Crystal; Space group; Case; Theory; DOS near E_F (about ±0.4 eV) [states/eV per atom]
A15 Nb3Ge; Pm-3n; neutral Ge vacancy, 32-atom cell; DFT (PBEsol); 1.126